Computed values

With r²SCAN+SOC, we obtain for a (110)-oriented Au5Ta surface in P4/mmm (6.2 Å thin film) an average DOS within approximately ±0.2 eV of the Fermi level of 0.531 states/eV per atom.

Calculations on a (001)-oriented Hf4S surface in P2/c (8.6 Å thin film) with rMS-RPBEl yield an average DOS within approximately ±0.2 eV of the Fermi level of 1.161 states/eV per atom.

Calculations on a (001)-oriented Co2Fe surface in C2/m (15.8 Å thin film) with SOGGA yield an average DOS within approximately ±0.2 eV of the Fermi level of 0.988 states/eV per atom, a near-E_F spin polarization of -67.16 % and a largest on-site spin moment of 2.617 μ_B.

With DFT (PBEsol), we obtain for La2Mg3Sr in P4/mmm an average DOS within approximately ±0.2 eV of the Fermi level of 0.887 states/eV per atom.

With DFT (PBEsol), we obtain for the (10-11) surface of Ti2In2N in R-3m (5.4 Å film) an average DOS within approximately ±0.2 eV of the Fermi level of 1.000 states/eV per atom.

Calculations on Al2CeGe2 in P-3m1 with DFT (PBEsol) (remark: doubtful) yield an average DOS within approximately ±0.2 eV of the Fermi level of 1.617 states/eV per atom.

Calculations on a (100)-oriented IrMnP2Sr surface in I-4m2 (7.9 Å thin film) with mBEEF yield an average DOS within approximately ±0.2 eV of the Fermi level of 0.527 states/eV per atom, a near-E_F spin polarization of -20.96 % and a largest on-site spin moment of 3.304 μ_B.

Calculations on Hf3Rh2Zr in P4/mmm with BEEF-vdW yield an average DOS within approximately ±0.2 eV of the Fermi level of 0.796 states/eV per atom.

Calculations on MnRh3Ti4 in P4/mmm with r²SCAN+rVV10 yield an average DOS within approximately ±0.2 eV of the Fermi level of 0.840 states/eV per atom.

Calculations on a (100)-oriented AgAuInPd surface in I-4m2 (10.4 Å thin film) with DFT (r2SCAN) (remark: doubtful) yield an average DOS within approximately ±0.2 eV of the Fermi level of 0.360 states/eV per atom.

With vdW-DF3-opt1, we obtain for a (10-10) film of Ag5Al (~9 Å thick ({11-20} of the parent hexagonal lattice)) (remark: doubtful) an average DOS within approximately ±0.2 eV of the Fermi level of 0.382 states/eV per atom.

With PBEsol+D3(BJ), we obtain for a (001)-oriented Cd4HgO5 surface in I4/m (4.7 Å thin film) an average DOS within approximately ±0.2 eV of the Fermi level of 0.216 states/eV per atom.